Simulation summary

BePtLa (space group Pnma, No. 62) was studied in a learned potential, on a structure that the potential relaxed and DFT didn't, where its volume after relaxation with a machine-learning interatomic potential instead of DFT equals 19.97 A^3/atom, its MLIP formation energy (MLIP-relaxed structure, no DFT relaxation) equals -0.691 eV/atom and its MLIP energy above competing phases (MLIP-relaxed structure, no DFT relaxation) equals 107 meV per atom. Within r²SCAN+rVV10, CdLuCsTe3 (space group Cmcm, No. 63) is found to have a magnetic moment per atom of 0.00 μB/atom.